DFT results

When a film of CuAlTe2 (110) (I-42d) on InAs (110) (F-43m) is calculated with r2SCAN+rVV10 with dielectric-dependent hybrid r2SCAN band edges, the valence offset (film less substrate) is -0.02 eV. We ran r2SCAN+rVV10 with HSE06 band edges on Ti5Te4 (110) (I4/m) on a HfZrO4 (001) (P-1) [baddeleyite (001)] substrate (remark: this method failed a lab check: a barrier's change between two metals on one substrate) and found that its electron barrier is 0.88 eV and its hole barrier is 4.49 eV. When the interface of In0.625Ga0.375P0.75Sb0.25 with In0.5Al0.5P0.5Sb0.5, pseudomorphic on InAs0.1875P0.8125(001) is calculated with HSE06 with spin–orbit coupling, the electron barrier from the first layer into the second is 0.570 eV, the hole barrier from the first layer into the second is 0.014 eV, the computed first layer's gap is 0.848 eV and the computed second layer's gap is 1.432 eV. We ran HSE06 with spin–orbit coupling on In0.9375Ga0.0625Sb/In0.625Al0.375Sb on In0.875Ga0.125Sb(001) and found that its electron barrier from the first layer into the second is 0.419 eV, its hole barrier from the first layer into the second is 0.128 eV, its computed first layer's gap is 0.070 eV and its computed second layer's gap is 0.617 eV. We ran r²SCAN on a-SiO2/largely crystalline HfO2 with a dipole layer of mixed oxide, 50% Li plus 50% Sr (remark: a learned potential made the glass) and found that its threshold shift is -0.884 V, its added thickness is 1.719 Å and its energy per cation from its crystalline oxide is -0.987 eV. When the MoTeS/PtS2 vdW heterojunction is calculated with HSE06 with r2SCAN's spin-orbit shift, the computed lower sheet's gap is 2.621 eV and the computed upper sheet's gap is 1.490 eV. We ran r2SCAN+rVV10 on a film of CuI (100) (F-43m) on GaSb (100) (F-43m), fit 2 (remark: not checked against measurements) and found that its valence offset (film less substrate) is 0.23 eV and its conduction offset (film less substrate) is 1.47 eV. When a film of PbF2 (110) (Fm-3m) on Co3O4 (110) (Fd-3m) is calculated with r2SCAN+rVV10 with HSE06 band edges, the valence offset (film less substrate) is -1.43 eV. We ran r2SCAN+rVV10 with HSE06 band edges on the PdSe2/In2Se3-oct vdW heterojunction and found that its electron barrier from the lower sheet into the upper is 1.570 eV. We ran HSE06 on SiO2/Si(001):Li_i, graded interface (areal density 1.69 × 10¹⁴ cm⁻²) (remark: energies inside the insulator are largely the cost of charging the slab; a lone dopant may differ; an idealized interface; this method failed its lab check) and found that its energy relative to the main interface site (as an interstitial, in the interior of Si) is 1.04 eV and its energy relative to the main interface site (as an interstitial, in the interface) is 0.00 eV. We ran r2SCAN+rVV10 on a BaF2 (111) (Fm-3m)/Ta (110) (Im-3m) junction (remark: an idealized interface; this method failed its lab check) and found that its inverse interface capacitance with relaxed ions is -1.4 m²/F and its added equivalent oxide thickness with relaxed ions is -0.5 Å. When Cd2SeTe (001) contacted by Ni2Si is calculated with r2SCAN with HSE06 band edges (remark: this method failed a lab check: a barrier's change between two contacts on one III–V crystal; this method failed a lab check: a barrier's change between two nitrides or other such compounds on Si or Ge), the electron barrier is -0.06 eV and the hole barrier is 1.16 eV. We ran r2SCAN+rVV10 on MoSi2N4 on In2Se3-oct and found that its binding energy is 16.36 meV/Å², its spacing is 3.422 Å and its interface dipole is -0.295 eV. We ran HSE06 on the Be-for-Al or Be-for-Ga substitution at the heterointerface of Al0.5Ga0.5As on (001)-oriented GaAs (areal density 1.56 × 10¹⁴ cm⁻²) and found that its segregation energy (from the interior of GaAs) is 0.03 eV, its segregation energy (from the interior of Al0.5Ga0.5As) is -0.15 eV and its partition energy (inside Al0.5Ga0.5As less inside GaAs) is 0.18 eV. When AlN (000-1) contacted by CoSb is calculated with r2SCAN with HSE06 band edges (remark: this method failed its lab check), the electron barrier is 2.69 eV and the hole barrier is 2.92 eV. We ran r²SCAN on the amorphous ZrO2/ScTi interface (remark: a learned potential made the glass; this method failed a lab check: effective work function on HfO₂) and found that its effective work function is 3.655 eV.